Calculated properties

## clean Cu(111) surface, reaction [C2H3O2]* + Ru(PhEt)(Et-chd) → [C2H3O2]Ru(PhEt)* + Et-chd (Ru(PhEt)(Et-chd) = (1-ethyl-1,4-cyclohexadiene)(ethylbenzene)ruthenium) at a full inhibitor layer of acetic acid (bound by AcOH → C2H3O2* + ½ H2; 6.7 per nm²), less one molecule per cell,, 1.48 nm² cell
optB88-vdW//r2SCAN+rVV10 results
remark: not checked against measurements; from a constrained structure, not a true saddle; the products lie above the transition state
ETS − E(separated reactants): 0.49 eV

## clean TiN(100), reaction [C4H10O3Si]H* + RuO4 → [C4H10O3Si]ORuO2(OH)* at a full inhibitor layer of butyltrihydroxysilane (bound by Si(nBu)(OH)3 → SiC4H11O3* + ½ H2; 5.6 per nm²), 1.78 nm² cell
optB88-vdW//r2SCAN+rVV10 results
remark: not checked against measurements
ETS − E(separated reactants): 0.60 eV
energy barrier with respect to the adsorbed state: 1.23 eV
reaction energy to the adsorbed products, relative to the separated reactants: -1.37 eV

## clean Ru(0001) surface, reaction [C4H9S]* + SiH2(NEt2)2 → NEt2* + [C4H9S]SiH2(NEt2) (SiH2(NEt2)2 = bis(diethylamino)silane) at a full inhibitor layer of butanethiol (bound by BuSH → C4H9S* + ½ H2; 5.7 per nm²), less one molecule per cell,, 1.57 nm² cell
rev-vdW-DF2//r2SCAN+rVV10 results
remark: not checked against measurements; from a constrained structure, not a true saddle
ETS − E(separated reactants): 3.03 eV
energy barrier with respect to the adsorbed state: 3.62 eV

## amorphous HfO2 with 6.7 F per nm², reaction [C6H6N]H* + Ru(EtCp)2 → [C6H6N]Ru(EtCp)* + EtCpH (Ru(EtCp)2 = bis(ethylcyclopentadienyl)ruthenium) at a full inhibitor layer of aniline (bound by aniline → aniline*; 3.3 per nm²), 1.19 nm² cell
r2SCAN+rVV10 results
remark: not checked against measurements; a higher saddle may lie on the way; a spectator ligand has slipped on or left its metal; one patch of a glass that a learned potential made; the slab has a lower form
ETS − E(separated reactants): 3.62 eV
energy barrier with respect to the adsorbed state: 4.47 eV

## OH-terminated amorphous SiO2 (4.1 OH nm⁻²), reaction [C8H17O3P]H* + HfCp(NMe2)3 → [C8H17O3P]Hf(C5H5)(NMe2)2* + HNMe2 (HfCp(NMe2)3 = (cyclopentadienyl)tris(dimethylamido)hafnium) at a full inhibitor layer of octylphosphonic acid (bound by OctPO3H2 + OH* → PC8H18O3* + H2O; 4.1 per nm²), 1.45 nm² cell
rev-vdW-DF2//r2SCAN+rVV10 results
remark: not checked against measurements; from a constrained structure, not a true saddle; one patch of a glass that a learned potential made; the slab has a lower form
ETS − E(separated reactants): 4.40 eV
energy barrier with respect to the adsorbed state: 5.03 eV

## (110) face of tungsten with a half monolayer of atomic oxygen adsorbed in threefold hollow positions (2×1 periodicity), reaction Hf(NMe2)4 → C8H23HfN4* + H* (by C-H scission, on the surface's metal atoms; Hf(NMe2)4 = tetrakis(dimethylamido)hafnium) at a full inhibitor layer of aniline (bound by aniline → C6H6N* + ½ H2; 3.5 per nm²), less one molecule per cell,, 1.70 nm² cell
r2SCAN+rVV10 results
remark: not checked against measurements
ETS − E(separated reactants): -0.73 eV
energy barrier with respect to the adsorbed state: 0.41 eV
change in transition-state energy on inhibition, inhibited minus uninhibited, most favourable site on each surface: 1.67 eV

## Si0.5Ge0.5(100) terminated with OH on the Si atom and H on the Ge atom of every dimer, on alternate sides of the row, reaction O-H* + MoOCl4 → O-MoOCl3* + HCl, 1.22 nm² cell
optB88-vdW//r2SCAN+rVV10 results
remark: r2SCAN+rVV10 missed its lab check on barriers; one random arrangement of the alloy
ETS − E(separated reactants): -1.08 eV

## amorphous Si3N4 with 4.3 NH2 and 4.3 NH per nm², reaction CCTBA → Co2(CO)5(C6H10)* + CO (CCTBA = dicobalt hexacarbonyl tert-butylacetylene), 1.16 nm² cell
HSE06-D3(BJ)//r2SCAN+rVV10 results
remark: r2SCAN+rVV10 missed its lab check on barriers; its edge-sharing tetrahedra may be unusually reactive; its electronic state is in doubt; one patch of a glass that a learned potential made; the reference surface relaxed to a lower form; the slab has a lower form
ETS − E(separated reactants): 0.28 eV

## bare Mo(110), reaction [C8H17O3P]H* + MoO2Cl2 → [C8H17O3P]MoOCl2(OH)* at a full inhibitor layer of octylphosphonic acid (bound by OctPO3H2 → PC8H18O3* + ½ H2; 5.9 per nm²), less one molecule per cell,, 1.54 nm² cell
optB88-vdW//r2SCAN+rVV10 results
remark: not checked against measurements; an unconfirmed saddle; other bonds change too; the reference layer relaxed to a lower form
ETS − E(separated reactants): 0.13 eV
energy barrier with respect to the adsorbed state: 1.11 eV

## OH-terminated amorphous TiO2 (4.1 OH nm⁻²), reaction Ru(acac)2(CO)2 → Ru(acac)2(CO)* + CO (Ru(acac)2(CO)2 = bis(acetylacetonato)dicarbonylruthenium), 1.46 nm² cell
HSE06-D3(BJ)//r2SCAN+rVV10 results
remark: r2SCAN+rVV10 missed its lab check on barriers; one patch of a glass that a learned potential made
ETS − E(separated reactants): -0.06 eV
largest barrier from any local minimum along the path: 1.64 eV

## hydroxylated m-ZrO2(-111) slab carrying 4.5 bridging OH per nm², reaction [C2H3O2]* + HfCl4 → Cl* + [C2H3O2]HfCl3* at a full inhibitor layer of acetic acid (bound by AcOH + OH* → C2H3O2* + H2O; 4.5 per nm²), less one molecule per cell,, 1.33 nm² cell
HSE06-D3(BJ)//r2SCAN+rVV10 results
remark: not checked against measurements; a higher saddle may lie on the way; an unconfirmed saddle
ETS − E(separated reactants): -2.30 eV
energy barrier with respect to the adsorbed state: 0.22 eV

## clean Ir(111) surface, reaction MoCl5 → MoCl4* + Cl* at a full inhibitor layer of aniline (bound by aniline → aniline*; 1.3 per nm²), 1.59 nm² cell
r2SCAN+rVV10 results
remark: not checked against measurements
ETS − E(separated reactants): -4.16 eV
energy barrier with respect to the adsorbed state: 0.28 eV
change in transition-state energy on inhibition, inhibited minus uninhibited, most favourable site on each surface: -0.15 eV
reaction energy to the adsorbed products, relative to the separated reactants: -5.24 eV